HSE06 run on CdBe7S5Se3 (P3m1), +1.5% isotropic strain within the (0001) plane finished: calculated smallest direct gap = 3.189 eV
MACE-MPA-0 (machine-learned potential) run on ZrNbMoRu (F-43m) finished: longitudinal speed of sound in a polycrystal = 6.088 km/s, transverse speed of sound in a polycrystal = 3.113 km/s, elastic Debye temperature = 402.6 K
HSE06 run on ordered Cd0.5Zn0.5Au (P4/mmm) finished: density of states within about 0.2 eV of the Fermi level = 0.218 states/eV per atom, mean Fermi velocity = 14.10 10⁵ m/s
HISS run on ZrMoN2 (Amm2) finished: density of states within about 0.2 eV of the Fermi level = 0.154 states/eV per atom
HSE06 run on ordered Mg0.2Cd0.8Se0.4Te0.6 (R3m), at a pressure of 2 GPa finished: calculated smallest direct gap = 1.279 eV
PET-MAD-S 1.6 (machine-learned potential) run on GeTaSi2C3Sn (Cm) finished: volume = 15.3 Å³/atom
r2SCAN+rVV10 run on Hf6CdAg5 (Cmm2) finished: volume = 19.3 Å³/atom
HSE06 run on AgIn3As2S2 (P-4m2), at a pressure of 3 GPa finished: volume = 25.4 Å³/atom
MN12-L run on LaBiO2Se (P21/m), -1.5% uniaxial strain along [001] finished: calculated smallest direct gap = 2.475 eV
PBEsol run on Mg3ZnS3Te (R3m) finished: energy of formation = -1.08 eV/atom
vdW-DF3-opt1 run on HfNbV2N4 (P3m1) (remark: doubtful: it includes the strain energy of another functional's geometry) finished: energy of formation = -1.42 eV/atom
PBEsol run on Ir4CuAl3 (P4/mmm) finished: volume = 13.2 Å³/atom
PBEsol+DMFT run on L12 TiCo3 (Pm-3m), -1.5% biaxial strain in the (001) plane finished: largest lasting moment of a d shell in the paramagnet = 0.391 μB, largest instantaneous moment of a d shell = 1.616 μB, mass enhancement of the quasiparticles = 1.678
r²SCAN run on Cu5AuAs2 (I4/mmm) finished: volume = 24.2 Å³/atom
LDA run on TaPd (P4/mmm) finished: density of states within about 0.2 eV of the Fermi level = 0.718 states/eV per atom, mean Fermi velocity = 5.338 10⁵ m/s
PET-MAD-S 1.6 (machine-learned potential) run on ordered InSbTe0.5Se2.5 (Pm) (remark: doubtful: it includes the strain energy of another functional's geometry) finished: energy of formation = -0.41 eV/atom